Calculated properties

With r2SCAN+rVV10//rev-vdW-DF2, we obtain for PO/CoSi(100) with mixed Co/Si termination (remark: the same calculation in rev-vdW-DF2 missed its lab check; the energy of spin polarization is rev-vdW-DF2's; the slab's lower magnetic state isn't used) a formation energy w.r.t. H2O(g) + PH3(g) + H2(g) of -1.28 eV. Calculations on the band of the Si-N stretch of NH2 bonded to Si (mixed with the motion of the slab's own bonds; one mode per cell) at the reacting site before the step N-H* + SiH2I2 → N-SiH2I* + HI on β-Si3N4(0001) with 6.0 NH2 and 6.0 NH per nm² (1.5 nm² cell) with r2SCAN+rVV10 (remark: such values missed their lab check in r2SCAN+rVV10) yield a harmonic wavenumber of 839 cm-1 and a harmonic wavenumber ν̃ of the deuterated analogue (D instead of H) of 798 cm-1. With PBE0-D3(BJ)/SMD//B3LYP-D4 with 12 explicit outer waters, we obtain for the aqueous equilibrium [Ce(SO4)2(H2O)5] ⇌ [Ce(SO4)2(OH)(H2O)3]⁻ + H2O + H⁺ (ligand, in any protonation state: sulfate) (remark: the same calculation in ωB97M-V/SMD missed its lab check; the method's mean absolute error on like measurements is 2.2 log units) an acid ionization constant (pK_a) at 25 °C of 0.4. Calculations on the etch reaction ZrF4(s) + THF(g) → ZrF4(THF)(g) of bulk ZrF4 (C2/c) with RPBE//r2SCAN+rVV10 (remark: only r2SCAN+rVV10 has a lab check's verdict) yield an energy change of the overall reaction per etched atom of -0.11 eV. Calculations on the gas-phase dissociative ionization e⁻ + CH4 → CH3⁺ + H + 2 e⁻ with CCSD(T)//ωB97X-D3(BJ) yield a reaction threshold energy from thermochemistry at 0 K of 14.24 eV. With r2SCAN+rVV10, we obtain for a C atom (in C2H6N; bonded to 3 H and N; one of 2 alike) of the adsorbed product of the step Hf(NMe2)4 → Hf(NMe2)3* + NMe2* on adsorbate-free W (110) facet (0.88 nm⁻² coverage) (remark: the product may have lower forms) a d_C-H of 1.10 Å, a d_C-N of 1.47 Å and a height relative to the topmost heavy atom of the surface before adsorption of 2.8 Å. Calculations on a Pca2_1 ZrO2 (001) slab in vacuum (4 cation layers) (polar c axis, OH⁻ groups added to the positive face and H⁺ ions to the negative face, 1 of each per 27 Å² surface cell) with r2SCAN+rVV10 (remark: not checked against measurements) yield a mean nearest-neighbor cation–anion distance in cation layer 1 from the polarization's positive face of 2.093 Å, a mean nearest-neighbor cation–anion distance in cation layer 2 from the polarization's positive face of 2.151 Å, a mean nearest-neighbor cation–anion distance in cation layer 3 from the polarization's positive face of 2.146 Å and a mean nearest-neighbor cation–anion distance in cation layer 4 from the polarization's positive face of 2.110 Å. With rev-vdW-DF2, we obtain for a bilayer of GaSe-type In2SSe (Se-In-In-S from the bottom) on InSe in AbbA BaaB stacking (site letters run upward, cations lowercase and anions uppercase, layers constrained to equal in-plane lattice constants) (remark: not checked against measurements) an absolute VBM position (referenced to the vacuum above) of -6.142 eV and a CBM energy referenced to the top-surface vacuum level of -5.120 eV.